Simulation summary

Compound & Symmetry & Case & Theory & Remark & Smallest interatomic separation [Å] \\
\hline
SrCa5 & C2/m & - & PBE & - & 3.914 \\
monoclinic ordered Hf$_{0.5}$Zr$_{0.5}$O$_2$ & Pc, No. 7 & - & LDA & - & 2.022 \\
monoclinic Hf1 Mo1 N2 O2 & C2/m, No. 12 & - & r2SCAN & - & 1.771 \\
monoclinic zinc metaphosphate & C2/c, No. 15 & - & PBE & - & 1.503 \\
monoclinic C1 N3 Nb2 Ta2 & C2/m, No. 12 & - & PBEsol & - & 2.181 \\
monoclinic Al1 In6 & C2/m, No. 12 & - & PBE & - & 3.083 \\
NbSb2 & C2/m & - & PBEsol & - & 2.793 \\
monoclinic Si4 Ta1 Ti1 & C2/m, No. 12 & - & PBE & - & 2.381 \\
monoclinic As1 In3 P1 Sb1 & Cm, No. 8 & - & PBEsol & - & 2.552 \\
monoclinic ordered In$_{0.5}$Ga$_{0.5}$Sb & Cm, No. 8 & - & PBEsol & - & 2.813 \\
monoclinic Co4 Ni1 Pt2 & C2/m, No. 12 & - & PBEsol & - & 2.358 \\
monoclinic Ag2 Ni3 Sn2 & C2/m, No. 12 & - & PBE & - & 2.569 \\
monoclinic Co1 Fe1 Ni1 & P2/m, No. 10 & - & PBE & - & 2.479 \\
monoclinic ordered Sc$_{0.5}$Al$_{0.25}$In$_{0.25}$N & Cm, No. 8 & - & PBEsol & - & 2.095 \\
monoclinic lanthanum lutetium oxide & P2$_1$/m, No. 11 & - & r2SCAN & - & 2.197 \\
monoclinic ordered In$_{0.6}$Ga$_{0.4}$P$_{0.6}$As$_{0.4}$ & Cm, No. 8 & - & PBE & - & 2.404 \\
monoclinic In6 Sn1 & C2/m, No. 12 & - & PBEsol & - & 3.190 \\
monoclinic Al1 Ga1 S3 & Cc, No. 9 & (010) surface, 6.4 Å thick film & r2SCAN & doubtful & 2.165 \\
monoclinic lithium metaniobate & C2/c, No. 15 & - & PBEsol & - & 1.886 \\
monoclinic Ge2 O6 Sn1 & C2/c, No. 15 & - & r2SCAN & - & 1.723 \\
baddeleyite (zirconium oxide) & - & - & PBEsol & - & 2.052 \\
monoclinic In1 N5 Sc2 Y2 & C2/m, No. 12 & - & LDA & - & 2.206 \\
GeO2 & C2/m & - & PBE & - & 1.724 \\
monoclinic Au1 Hf4 Zn1 & C2/m, No. 12 & - & PBEsol & - & 2.900 \\
monoclinic Co2 Fe1 Pt1 & C2/m, No. 12 & - & LDA & - & 2.437 \\
β-YDS & - & - & PBE & - & 1.640 \\
monoclinic ordered TiNiGe$_{0.5}$Si$_{0.5}$ & P2$_1$/m, No. 11 & - & r2SCAN & - & 2.285 \\
monoclinic calcium diantimonide & P2$_1$/m, No. 11 & - & PBE & - & 2.994 \\
Nb4V2C3N3 & C2/m & - & PBEsol & - & 2.035 \\
monoclinic ordered In$_{0.8}$Al$_{0.2}$As & Cm, No. 8 & - & PBE & - & 2.489 \\
monoclinic Hf5 N6 Zr1 & C2/m, No. 12 & - & PBE & - & 2.240 \\
IrNiGe2 & P21/m & - & PBEsol & - & 2.391 \\